reaction Ru(hfac)2(CO)2* → Ru(CF3C(O)CC(CF3)O)(hfac)(CO)2* + H* on Ru(0001) precovered with 0.6 hfac per nm², 1.59 nm² cell, hfac: hexafluoroacetylacetonate | optB88-vdW//rev-vdW-DF2 (remark: the same calculation in rev-vdW-DF2 missed its lab check on clean surfaces' barriers; an adsorbed state may be short-lived) | activation barrier from the adsorbed reactant 0.95 eV
Rh(100): Rh(C2H4)(acac)* -> Rh(C2H4)* + acac*, acac: acetylacetonate | optB88-vdW//rev-vdW-DF2 (remark: the same calculation in rev-vdW-DF2 missed its lab check) | activation barrier from the adsorbed reactant 0.46 eV